DFT results

With r²SCAN-D4/SMD//B3LYP-D4, we obtain for the aqueous oxidation of the Si-Si bond of SiF3-SiH2SiH3 (a cluster model of silicon) by HO2⁻ (3 further explicit waters, etchant at 1 mol/L, multistep oxidation) (remark: this method missed its lab check; another path, with a much lower barrier, may be taken instead) a Gibbs free energy barrier at 25 °C (largest rise from the reactants or any preceding minimum) of 46.2 kJ/mol and a log10 of the per-bond transition state theory rate in s⁻¹ at 25 °C in 1 M etchant of 4.7.
Calculations on the aqueous cleavage of the Ge-H bond of Ge(GeH3)(SiH3)2-H (a cluster model of SiGe) by HF (3 further explicit waters, etchant at 1 mol/L, direct path with no adduct) with ωB97M-V/SMD//B3LYP-D4 (remark: this method missed its lab check; ωB97M-V's barriers for Ge and SiGe are far above those from measured etch rates) yield a Gibbs free energy barrier at 25 °C (largest rise from the reactants or any preceding minimum) of 149.5 kJ/mol, a log10 of the per-bond transition state theory rate in s⁻¹ at 25 °C in 1 M etchant of -13.4 and a log k$_{2}$ (Eyring, per bond, k$_{2}$ in M⁻¹ s⁻¹, 25 °C, infinite dilution) of -13.4.
Calculations on the aqueous cleavage of the Ge-N bond of GeF3-NH2 (a cluster model of the oxidised surface of a nitride of Ge) by H2O2 (keeping its O-O bond) (3 further explicit waters, etchant at 1 mol/L, an alternative to the lowest path found, associative path) with PBE0-D3(BJ)/SMD//B3LYP-D4 (remark: this method missed its lab check; rough, as a constrained structure stands in for a saddle; a structure keeps a stray imaginary mode) yield a Gibbs free energy barrier at 25 °C (largest rise from the reactants or any preceding minimum) of 80.6 kJ/mol.
Calculations on the aqueous-phase oxidation of SiH(SiH$_{3}$)(OH)-SiH$_{3}$ (a model cluster for silicon) by ClO⁻ at the Si-Si bond (oxidation in a single elementary step, 1 molar etchant, 3 more waters included explicitly) with r²SCAN-D4/SMD//B3LYP-D4 (remark: this method missed its lab check; only the oxidant's O transfer was searched, and its Cl transfer may be much faster) yield a Gibbs free energy barrier at 25 °C (largest rise from the reactants or any preceding minimum) of 36.0 kJ/mol and a log10 of the per-bond transition state theory rate in s⁻¹ at 25 °C in 1 M etchant of 6.5.
Calculations on Ge-Ge bond cleavage in GeH$_{2}$(GeH$_{3}$)-GeH$_{3}$ (a cluster model of germanium) by HF$_{2}$⁻ in aqueous solution (extra explicit H2O: 6, etchant: 1 mol/L, pathway: direct, no adduct) with r²SCAN-D4/SMD//B3LYP-D4 (remark: this method missed its lab check; rough, as its top isn't a saddle; ωB97M-V's barriers for Ge and SiGe are far above those from measured etch rates) yield a Gibbs free energy barrier at 25 °C (largest rise from the reactants or any preceding minimum) of 153.9 kJ/mol and a log10 of the per-bond transition state theory rate in s⁻¹ at 25 °C in 1 M etchant of -14.2.
With r²SCAN-D4/SMD//B3LYP-D4, we obtain for the aqueous cleavage of the Ta-O bond of TaO(OH)2-OTaO(OH)2 (a cluster model of Ta2O5) by HF (3 further explicit waters, etchant at 1 mol/L, a path on which the metal first binds the new group) (remark: this method missed its lab check; the metal has fewer neighbors than in many solids, so may react far more easily than its film; the metal may hold too few waters; ωB97M-V's barriers on metals are below measured ones; forms with a further bridge, which can be much lower, were left out) a Gibbs free energy barrier at 25 °C (largest rise from the reactants or any preceding minimum) of 63.3 kJ/mol and a log10 of the per-bond transition state theory rate in s⁻¹ at 25 °C in 1 M etchant of 1.7.
With ωB97M-V/C-PCM//B3LYP-D4, we obtain for the aqueous cleavage of the Si-Si bond of SiH2-SiH2 in the ring SiH2(SiH2)5 (a cluster model of amorphous silicon) by HF2⁻ (3 further explicit waters, etchant at 1 mol/L, associative path) (remark: this method missed its lab check) a Gibbs free energy barrier at 25 °C (largest rise from the reactants or any preceding minimum) of 107.2 kJ/mol and a log10 of the per-bond transition state theory rate in s⁻¹ at 25 °C in 1 M etchant of -6.0.
With ωB97M-V/SMD//B3LYP-D4, we obtain for the aqueous cleavage of the Ge-Ge bond of GeH(OH)2-GeH3 (a cluster model of germanium) by water (helped by H3PO4) (3 further explicit waters, etchant at 1 mol/L, direct path with no adduct) (remark: this method missed its lab check; ωB97M-V's barriers for Ge and SiGe are far above those from measured etch rates) a Gibbs free energy barrier at 25 °C (largest rise from the reactants or any preceding minimum) of 152.4 kJ/mol, a log10 of the per-bond transition state theory rate in s⁻¹ at 25 °C in 1 M etchant of -13.9 and a log k$_{2}$ (Eyring, per bond, k$_{2}$ in M⁻¹ s⁻¹, 25 °C, infinite dilution) of -13.9.
With ωB97M-V/SMD//B3LYP-D4, we obtain for the aqueous oxidation of the Si-H bond of SiH(CH3)2-H (a cluster model of hydrogen-rich SiC or SiCO) by HO2⁻ (1 M etchant, 3 extra explicit solvent waters, competing path to the lowest found, oxidation in multiple steps) (remark: this method missed its lab check) a Gibbs free energy barrier at 25 °C (largest rise from the reactants or any preceding minimum) of 90.7 kJ/mol.
With r²SCAN-D4/SMD//B3LYP-D4, we obtain for rupture of the Si-O bond of Si(OH)$_{2}$-O in cyclic Si(OH)$_{2}$O(SiH$_{2}$O)$_{4}$ by HF$_{2}$⁻ in water, Si(OH)$_{2}$O(SiH$_{2}$O)$_{4}$ serving as a cluster model of SiO$_{2}$ (1 M etchant, 3 more waters treated explicitly, associative channel) (remark: this method missed its lab check; rough, as its top isn't a saddle) a Gibbs free energy barrier at 25 °C (largest rise from the reactants or any preceding minimum) of 40.1 kJ/mol and a log10 of the per-bond transition state theory rate in s⁻¹ at 25 °C in 1 M etchant of 5.8.
With LC-ωPBE-D3(BJ)/SMD//B3LYP-D4, we obtain for the aqueous cleavage of the Ge-O bond of Ge(OH)-OGeOH (a cluster model of GeO) by HF (3 further explicit waters, etchant at 1 mol/L, an alternative to the lowest path found, associative path) (remark: this method missed its lab check; rough, as a constrained structure stands in for a saddle) a Gibbs free energy barrier at 25 °C (largest rise from the reactants or any preceding minimum) of 26.3 kJ/mol.
Calculations on the aqueous cleavage of the Si-N bond of Si(OSi(OH)3)(OH)2-NHSiH3 (a cluster model of nitride with silica on it) by water (helped by NH3) (1 M etchant, 3 more waters treated explicitly, associative channel) with ωB97M-V/SMD//B3LYP-D4 (remark: this method missed its lab check; ωB97M-V's Si-N barriers are far below those from measured etch rates) yield a Gibbs free energy barrier at 25 °C (largest rise from the reactants or any preceding minimum) of 59.2 kJ/mol, a log10 of the per-bond transition state theory rate in s⁻¹ at 25 °C in 1 M etchant of 2.4 and a log k$_{2}$ (Eyring, per bond, k$_{2}$ in M⁻¹ s⁻¹, 25 °C, infinite dilution) of 2.4.